Calculated properties

Q: What does r2SCAN with semicore states give for a Ga atom (bonded to 4 O at 1.81 to 1.87 Å) (the 3rd highest in coupling of 4 such) in amorphous Ga-Zn oxide (Ga:Zn = 2:1) (defect-free, quenched sample 6) (remark: such values missed their lab check; a learned potential made the glass)?
A: The quadrupole coupling C_Q of ⁷¹Ga is -14.5 MHz.

Q: What does LC-ωPBE-D3(BJ)/SMD//B3LYP-D4 give for F⁻ attack on a SnF₃-OSn(OH)₃ cluster representing SnO₂ with Sn–O bond rupture in aqueous medium (3 additional explicit H₂O, etchant at 1 mol L⁻¹, path starting with binding of the new group at the metal center) (remark: this method missed its lab check; rough, as its top isn't a saddle; the metal has fewer neighbors than in many solids, so may react far more easily than its film; the metal may hold too few waters; ωB97M-V's barriers on metals are below measured ones; forms with a further bridge, which can be much lower, were left out)?
A: The Gibbs energy barrier at 25 °C (largest rise from the reactants or any minimum reached first) is 81.0 kJ/mol and the log10 of the Eyring rate per bond in s⁻¹ (25 °C, 1 mol/L of etchant) is -1.4.

Task: estimate the rev-vdW-DF2//r2SCAN+rVV10 result for the reaction 1/2 F2(g) → F(surface) on initially unpassivated iridium (100) surface with fluorine adsorbed to an areal density of 3.4 atoms/nm² (surface unit cell of 1.18 nm²) (remark: r2SCAN+rVV10 missed its lab check).
Answer: mean reaction energy (from zero up to this coverage) -2.76 eV and mean reaction energy (from 0.9 per nm² up to this coverage) -2.78 eV

Q: What does r2SCAN+rVV10 give for the reaction Hf-O + HBr → Hf-Br + H-O of one molecule with one Hf-O bond in HfSiO₄ glass (one representative scissile bond (2.11 Å), attacked Hf centre bound to 6 O, leaving-group O bound to 1 Si and 2 Hf at 92° and 135° to the scissile bond) (remark: barely checked against measurements; a learned potential made the glass; probably about 0.2 eV too low, to judge by coupled cluster on molecules; the search is unsure in glasses with a metal; the attacked bond doesn't fully break)?
A: The transition-state energy (relative to the free gas and the empty glass) is 1.51 eV.

Q: What does r2SCAN+rVV10 give for Al3Pd surface alloy on Al(111), confined to the top layer (remark: the added element's arrangement is assumed)?
A: The work function is 4.14 eV.

Q: What does DFT-r2SCAN give for tetragonal (P42/nmc) HfO₂ with N on 3.12% and H on 3.12% of the anion sites (relaxed lattice, Hf₃₂O₆₀N₂H₂ simulation cell) (remark: not checked against measurements; the tetragonal cell is distorted, and is tetragonal only on average)?
A: The mean optical permittivity is 4.83.

Task: estimate the transition-state theory with Eckart tunneling on PW6B95-D3(BJ)//ωB97X-D3(BJ) result for the gas-phase abstraction MoO2(acac)2 + CH3 → MoO2(CH3C(O)CHC(CH2)O)(acac) + CH4 (acac: acetylacetonate) (remark: not checked against measurements).
Answer: log10 of the rate constant in cm³ molecule⁻¹ s⁻¹ (100 °C, high-pressure limit) -16.4, log10 of the rate constant in cm³ molecule⁻¹ s⁻¹ (200 °C, high-pressure limit) -15.9, log10 of the rate constant in cm³ molecule⁻¹ s⁻¹ (300 °C, high-pressure limit) -15.5 and log10 of the rate constant in cm³ molecule⁻¹ s⁻¹ (400 °C, high-pressure limit) -15.1

Task: estimate the HSE06 on r2SCAN geometries result for W_i in amorphous GeS₂ (mean over the most stable site of each cell) (remark: not checked against measurements; a learned potential made the glass; the guest binds to a flaw of the glass in some cells; inside a band).
Answer: transition level above valence band (+4/+2) -0.76 eV

Q: What does r2SCAN+rVV10 give for wurtzite Zn0.67Mg0.33O with Ge on 4.17% of the cation sites and compensating vacancies on 4.17% of the cation sites (stress-free, one quasi-random Zn28Mg16Ge2O48 cell) (remark: not checked against measurements)?
A: The lattice constant a is 3.247 Å and the lattice constant c is 5.124 Å.

Task: estimate the DFT-r2SCAN result for diffusion of interstitial Ar in titanium disilicide [Cmcm, no. 63] (kick-out of Si by Ar, highest saddle for diffusion along [001], Ar coordinated by 2 Ti and 8 Si, host Si atoms displaced from their lattice sites).
Answer: shortest Ar-Ti distance 2.43 Å, shortest Ar-Si distance 2.55 Å and distance of Ar from the nearest ideal Si site (a vacated one) 0.92 Å

Task: estimate the RPBE//rev-vdW-DF2 result for the reaction CH3OH* → CH3O* + H* on Ru(0001) precovered with 1.3 cod per nm² (1.59 nm² cell, cod: 1,5-cyclooctadiene).
Answer: activation barrier from the adsorbed reactant 0.72 eV and reverse activation barrier from the separately adsorbed products 1.11 eV

Task: estimate the DFT (LDA) result for tetragonal (P42/nmc) Hf0.5Zr0.5O2 with N on 3.12% of the anion sites and compensating vacancies on 1.56% of the O sites (clamped to the polar phase's (111) plane at +2% biaxial strain, in its own lowest orientation, one quasi-random Hf16Zr16O61N2 cell) (remark: not checked against measurements; the tetragonal cell is distorted, and is tetragonal only on average).
Answer: shortest edge of the pseudocubic cell 5.057 Å, middle edge of the pseudocubic cell 5.073 Å and longest edge of the pseudocubic cell 5.136 Å

Q: What does LAK on r2SCAN geometries give for a Zn atom (neighbours O at 1.93, 1.93 and 1.99 Å; H at 1.70 Å; nearest metal Ga at 2.95 Å; 1.7 Å from the defect) at interstitial H (charge -1; as H on metal; nearest metals Zn at 1.7 Å, Ga at 1.7 Å, Ga at 2.7 Å, Zn at 2.8 Å and Zn at 3.1 Å) in Ga-Zn-O in the amorphous phase (Ga:Zn at. ratio 1:2) (remark: such values missed their lab check; a learned potential made the glass; usually not the lowest form at this charge)?
A: The quadrupole coupling C_Q of ⁶⁷Zn is 15.2 MHz and the field-gradient asymmetry η is 0.64.

Q: What does DFT-r2SCAN give for a Ga atom (bonded to 4 O; 3.77 Å from the defect) at interstitial H (charge +1; as a hydroxyl; nearest metals In at 2.6 Å, In at 2.8 Å, In at 2.8 Å, Ga at 3.3 Å and In at 3.6 Å) in In-Ga-O in the amorphous phase (In:Ga at. ratio 2:1) (remark: such values missed their lab check; a learned potential made the glass)?
A: The quadrupole coupling C_Q of ⁷¹Ga is -18.4 MHz and the field-gradient asymmetry η is 0.36.

Q: What does HSE06-D3(BJ)//r2SCAN+rVV10 with a CCSD(T) cluster correction give for the etch step (*O)Si(OH)3 + H2O(g) → *OH + Si(OH)4(g) (H2O breaking the last Si-O back bond, with a neighbouring group of the surface as the proton's relay; once the site has reacted with 2 H2O) on α-quartz SiO₂(10-10) at 7.6 vicinal silanol groups/nm² (1.31 nm² supercell) (remark: not checked against measurements)?
A: The adsorption energy before reaction (negative if bound) is -0.73 eV, the reaction energy (from the separated reactants to the separated products) is 0.89 eV, the reaction energy (from the separated reactants to the adsorbed products, before desorption) is -0.20 eV and the desorption energy of the gaseous product is 1.09 eV.

Q: What does r2SCAN-D4//ωB97X-D3(BJ) give for the product complex of the gas-phase protolysis Ru(C2H5)Cp(CO)2 + HBr → Ru(C2H5)Br(CO)2 + CpH (spin multiplicity 1) (remark: not checked against measurements)?
A: The enthalpy at 298 K relative to the separated reactants is -11.4 kJ/mol.

Task: estimate the HSE06+D3(BJ) result for an intact Hf-O bond near the interface of amorphous HfO₂ on single-layer MoS₂ (2.1 Å into the amorphous HfO2 from interface 1, total charge 0, reaction: Hf-O + HF → Hf-F + H-O) (remark: one path at one site in one model; not checked against measurements).
Answer: energy of the final state relative to the neutral site alone and HF in the gas -1.04 eV

Task: estimate the HISS result for the Ag(Al) defect in aluminum nitride (net magnetization 3 μB (q = +1), 2 μB (q = 0)) (remark: such values missed their lab check).
Answer: emission width at 0 K (electron capture at charge +1) 0.47 eV and emission width at 0 K (hole capture at charge 0) 0.46 eV

Q: What does ωB97M-V/SMD//B3LYP-D4 give for the second transition state in the aqueous cleavage of the Si-Si bond of Si(SiH3)2F-SiH3 (a cluster model of silicon) by acid hydrolysis with H3O⁺ (3 further explicit waters, etchant at 1 mol/L, associative path; at this point: Si-Si breaks and 2 H transfers)?
A: The Si-Si Wiberg bond order (bond to the leaving group) is 0.31, the intrinsic atomic orbital charge on the central Si is 0.98 e and the intrinsic atomic orbital charge on the leaving Si is -0.17 e.

Task: estimate the DFT-r2SCAN result for Sc(Hf)-V(O) in HZO [Pc, no. 7] (O site, 2 Hf + 1 Zr neighbours at a mean 2.11 Å, net moment 1 μB at charge 0 and 0 μB at charge -1, metastable form at charge -1) (remark: the host also self-traps holes; such energies were too low in their lab check).
Answer: vertical emission energy if radiative (hole capture at charge -1) 2.87 eV and vertical photoionization energy (hole release from charge 0) 4.41 eV

Task: estimate the r2SCAN+rVV10 result for the ligand transfer F* + CH3OH → OCH3* + HF, which hands OCH3 to a top Ga atom (originally bonded to 3 F and 2 O) on fluorine-passivated β-Ga₂O₃(010) with 11.6 fluorine atoms per nm² (surface unit cell of 1.37 nm²) (remark: the surface is metastable, as it has a lower form).
Answer: O-Ga distance at the transition state (a bond that the reaction forms) 1.93 Å, H-F distance at the transition state (a bond that the reaction forms) 0.94 Å, H-O distance at the transition state (a bond that the reaction breaks) 2.00 Å, F-Ga distance at the transition state (a bond that the reaction breaks, shorter of two) 2.11 Å, F-Ga distance at the transition state (a bond that the reaction breaks, longer of two) 4.30 Å and lower bound on the transition state's imaginary frequency 92 cm-1

Q: What does harmonic transition-state theory on optB88-vdW//rev-vdW-DF2 give for the reaction HI* → H* + I* on Ni-terminated δ-Ni2Si(100) (axes b < a < c) precovered with 6.7 I per nm² (1.05 nm² cell) (remark: the same calculation in rev-vdW-DF2 missed its lab check on clean surfaces' barriers; the barrier may be too high, as the path starts above the reactants' lowest state; any barrier to entering the layer is left out; the saddle is mainly another motion than the bond's breaking)?
A: The log10 of the reaction probability per collision from the gas (300 °C, if the layer doesn't block it) is -0.2.

Q: What does B3LYP-D4/C-PCM give for the first intermediate along the pathway for aqueous Si–Ge cleavage by HF in SiGe modeled as the Si(GeH₃)(OH)₂-GeH₃ cluster (4 further explicit waters, etchant at 1 mol/L, associative path; at this point: adduct)?
A: The Si-Ge distance (bond to the leaving group) is 2.407 Å, the Si-F distance (new bond) is 1.837 Å and the angle between the new bond and the bond to the leaving group is 89 degrees.

Q: What does r2SCAN with HSE06 band edges give for Rh on Y's site in YAG (Y3Al5O12) [Ia-3d] (in the growth that favours it most, with chemical potentials relative to the elements of -0.69 eV for Rh and -8.43 eV for Y) (remark: not checked against measurements)?
A: The formation energy with Fermi level at valence band top (charge +2) is -0.78 eV, the formation energy with Fermi level at valence band top (charge +1) is 0.14 eV, the formation energy with Fermi level at valence band top (charge 0) is 2.18 eV, the formation energy with Fermi level at valence band top (charge -1) is 5.26 eV, the formation energy with Fermi level at valence band top (charge -2) is 9.95 eV and the formation energy with Fermi level in mid gap is 2.13 eV.

Task: estimate the RPBE//rev-vdW-DF2 result for the reaction 1/2 [ScCl3]2(g) + 5/6 Si3H8(g) → ScSi(s) + 3/2 SiCl2(g) + 10/3 H2(g) (remark: this method missed its lab check, putting depositions too far uphill).
Answer: electronic reaction energy 3.27 eV, reaction free energy with each gas at 1 bar (200 °C) 1.21 eV, reaction free energy with each gas at 1 bar (300 °C) 0.83 eV and reaction free energy with each gas at 1 bar (400 °C) 0.45 eV

Q: What does DFT-PBEsol give for IrAl3 [P63/mmc] (Na3As-type structure, in shear on (01-10) along [2-1-10], other stresses relaxed) (remark: the same calculation in r2SCAN missed its lab check; the crystal gives way abruptly)?
A: The ideal shear strength (first peak of the true stress) is 8.40 GPa.

Q: What does LC-ωPBE-D3(BJ)/SMD//B3LYP-D4 with no outer waters give for the aqueous conversion of [Ce(C2H3O2)3(H2O)4] (distorted tricapped trigonal prismatic, doublet, ligand bound by 5 carboxyl O) to [Ce(C2H3O2)3(H2O)5] (square antiprismatic, doublet, ligand bound by 3 carboxyl O) (balanced by liquid water; ligand, in any protonation state: acetate) (remark: not checked against measurements)?
A: The standard Gibbs energy change at 25 °C is 9.4 kJ/mol.

Task: estimate the HSE06 on r2SCAN geometries result for a Ga atom (bonded to 4 O; 3.82 Å from the defect) at interstitial H (charge -1; as a hydroxyl; nearest metals Zn at 2.4 Å, Ga at 2.5 Å, Ga at 2.6 Å, Zn at 2.7 Å and Ga at 3.0 Å) in Ga-Zn-O in the amorphous phase (Ga:Zn at. ratio 1:1) (remark: such values missed their lab check; a learned potential made the glass; metals trap two of the electrons; includes a lasting rearrangement of the glass).
Answer: quadrupole coupling C_Q of ⁷¹Ga 14.3 MHz

Q: What does r2SCAN molecular dynamics give for the recoil ejection of SiH from the surface of Si₀.₅Ge₀.₅(100)-(2×1) with one H per dimer atom plus 1.6 additional O per nm² (SiH launched outward along the surface normal with 11.69 eV, all its atoms moving at one velocity, 2 Si-Ge and 1 Si-O surface bonds, Si 1.36 Å below the highest atom, 1.22 nm² cell at 0 K, single run)?
A: The greatest force pulling the SiH back is 6.11 eV/Å, the rise of the SiH at the greatest force is 1.06 Å, the angle of its flight from the normal (as the SiH comes clear) is 45 degrees, the kinetic energy of its lateral motion (as the SiH comes clear) is 0.86 eV, the kinetic energy of its rotation and vibration (as the SiH comes clear) is 0.41 eV and the kinetic energy of the slab (as the SiH comes clear) is 1.22 eV.

Q: What does DFT-r2SCAN give for an O atom (bonded to 2 In and 1 Zn; to 3 In and 1 Zn without the defect; 3.68 Å from the defect) at interstitial H (charge -1; as a hydroxyl; nearest metals Zn at 2.5 Å, In at 2.6 Å, In at 2.6 Å, Zn at 2.7 Å and In at 2.9 Å) in In-Zn-O in the amorphous phase (In:Zn at. ratio 2:1) (remark: such values missed their lab check; a learned potential made the glass; it may ionize in a larger cell; metals trap two of the electrons, and in HSE06 such forms are almost never as stable as charge +1; includes a lasting rearrangement of the glass)?
A: The quadrupole coupling C_Q of ¹⁷O is 4.09 MHz and the field-gradient asymmetry η is 0.23.

Q: What does HSE06 on r2SCAN geometries give for an O atom (bonded to 4 Zn; 3.86 Å from the defect) at an O vacancy (charge 0; the missing O was bonded to 1 In, 1 Ga and 2 Zn; nearest metals Ga at 1.4 Å, Zn at 1.6 Å, Zn at 1.7 Å, In at 2.7 Å and Zn at 3.3 Å) in amorphous In-Ga-Zn-O (In:Ga:Zn = 5:1:6) (remark: such values missed their lab check; a learned potential made the glass; the sign means little, as η is near 1)?
A: The quadrupole coupling C_Q of ¹⁷O is 1.55 MHz.

Q: What does r2SCAN+rVV10 give for a gain peak (mostly the symmetric C-H stretch of CH3 bonded to Si) in the infrared difference spectrum (after less before, reacting groups only, field normal to the surface, 20 cm-1 line width) of the step O-H* + SiMe3(NMe2) → O-SiMe3* + HNMe2 on hydroxylated hexagonal La₂O₃(0001) surface with 10.0 OH/nm² (1.2 nm² supercell) (remark: not checked against measurements; one of several forms of this termination; the product may have lower forms)?
A: The infrared intensity gained (per cell, as that of one line of the same height) is 1.7 km/mol.